Calculated properties

Calculations on a surface Ga atom (bonded to 4 O, and to F of the adsorbate; 1.1 Å below the adsorbate-free surface's top heavy atom) beside the adsorbed product of the step O-H* + O-MoF5* → (O)2MoF4* + HF (earlier: MoF6 binds at O-H and loses F as HF) on amorphous InGaZnO4 with 6.9 OH per nm² (coverage 0.86 per nm²) with r2SCAN+rVV10 (remark: one small patch, and a learned potential made the glass; the surface is metastable, as it has a lower form; the product may have lower forms) yield a min. Ga-O bond distance of 1.83 angstrom, a Ga-O bond length (max) of 2.08 angstrom and a d(Ga–F_ads) of 1.89 angstrom.